Simulation summary

Calculations on yttrium tungstate (Y2W3O12) (R-3c, No. 167) with DFT-HSE06 yield a calculated band gap of 6.17 eV.

With DFT-r2SCAN, we obtain for the (001) facet of ScVSi (P4/nmm, No. 129) a surface energy of 1.12 J/m2.

With r2SCAN+rVV10, we obtain for Li2HgCl4 (Cmmm, No. 65) a calculated band gap of 2.79 eV.

With RPBE, we obtain for the (0001) surface of La2Ni3 (R-3m) an adsorption energy of N by RPBE of -1.74 eV.